First-principles data

At the HSE06-D3(BJ)//r2SCAN+rVV10 level, the etch step (*O)3Si(OH) + H2O(g) + H2O(g) → (*O)2Si(OH)2 + *OH + H2O(g) (H2O breaking the Si-O back bond, with a second H2O as the proton's relay) on amorphous SiO2 surface bearing 1.4 free OH groups per square nanometer (Si center with Si-O distances of 1.62, 1.63, 1.65 and 1.66 Å before reaction, 1.66 Å bond cleaved, 1.45 nm² simulation cell) (remark: not checked against measurements; one patch of a glass that a learned potential made; one site of one small amorphous model; the surface is metastable, as it has a lower form) shows a combined adsorption energy E_ads of both molecules in the pre-reaction complex (negative if favourable) of -1.32 eV, a reaction energy ΔEr (free reactants → free products) of -1.72 eV, a reaction energy ΔEr (free reactants to adsorbed products, desorption excluded) of -2.18 eV and a desorption energy E_des of the volatile product of 0.46 eV.

According to HSE06-D3(BJ)//r2SCAN+rVV10 with a ωB97M-V cluster correction, the etch step (*GeH)(*Si)2Si(OH) + HF(g) + H2O(g) → (*GeH)(*Si)2SiF + H2O(g) + H2O(g) (HF replacing OH, with H2O as the proton's relay) on (100)-oriented Si0.5Ge0.5 with every surface dimer passivated as Si–OH and Ge–H, on alternate sides of the dimer row (1.22 nm² surface cell, reaction at Si breaking its 1.66 Å bond, initial-state bond distances 1.66 Å (O), 2.35 Å (Si), 2.36 Å (Si) and 2.47 Å (Ge)) (remark: not checked against measurements; one random arrangement of the alloy) has a combined adsorption energy E_ads of both molecules in the pre-reaction complex (negative if favourable) of -1.24 eV, a reaction energy ΔEr (free reactants → free products) of -0.38 eV, a reaction energy ΔEr (free reactants to adsorbed products, desorption excluded) of -1.23 eV and an energy required to desorb both gaseous products of 0.85 eV.

At the ωB97M-V//r2SCAN+rVV10 level, the etch step *GaF + *N + HF(g) + H2O(g) → *GaF-F + *N-H + H2O(g), where F is shared with Ga (HF splitting its H-F bond over GaF and N, with H2O as the proton's relay) on GaN(0001) at θ(F) = 0.75 ML with respect to top-layer Ga (initial d(N–Ga) = 1.95, 1.97, 1.98, 1.99 Å at one N site, 1.05 nm² supercell) (remark: not checked against measurements; other bonds change too; the polar slab has an unscreened field) shows a combined adsorption energy of the two reactant molecules before reaction (negative = exothermic) of -3.13 eV.

According to HSE06-D3(BJ)//r2SCAN+rVV10, the etch step *GeF2 + *O + HF(g) + H2O(g) → *GeF2-F + *O-H + H2O(g) (HF splitting its H-F bond over GeF2 and O, with H2O as the proton's relay) on fluorinated rutile GeO2(110) (5.6 nm⁻² terminal F, 5.6 nm⁻² bridging F) (site Ge initially bonded to O at 1.84, 1.84, 1.86, 1.86 Å and F at 1.92, 1.92 Å, 1.07 nm² cell) (remark: not checked against measurements; sensitive to the slab's thickness) has a combined adsorption energy E_ads of both molecules in the pre-reaction complex (negative if favourable) of -0.83 eV.